First-principles data

At the PBEsol on HSE06 geometries level, oxygen-site chlorine neighboring zirconium-site scandium in monoclinic ZrO2 (space group P2_1/c) (charge -1, spin 1/2, on the O site with 3 Zr at a mean 2.09 Å, about C1 symmetry, nucleus: Sc with 6 O at 2.03 to 2.61 Å and 1 Cl at 2.40 Å, part of the defect, 4.63 Å from the atom with the most spin) shows a Voronoi spin population of the atom of 0.001 electrons. At the PBEsol on HSE06 geometries level, lanthanum-site vanadium in hexagonal La2O3 (charge 0, spin 1, about C3v symmetry, nucleus: La with 7 O at 2.36 to 2.75 Å, 3.93 Å from the atom with the most spin, mean of 6 alike) shows a Voronoi spin population of the atom of 0.005 electrons. According to r²SCAN on HSE06 geometries, silicon-site scandium neighboring a carbon interstitial in 4H-SiC (4H polytype, charge -2, spin 1/2, on the quasi-cubic site of Si, about Cs symmetry, nucleus: Si with 4 C at 1.73 to 1.88 Å, 1.73 Å from the atom with the most spin, mean of 2 alike) has a Voronoi spin population of the atom of 0.023 electrons. According to r²SCAN on HSE06 geometries, gallium-site palladium in GaP (charge 0, spin 3/2, about Td symmetry, nucleus: P with 4 Ga at 2.36 to 2.37 Å, 5.94 Å from the atom with the most spin, mean of 12 alike) (remark: the ground state is unsure) has a Voronoi spin population of the atom of 0.033 electrons.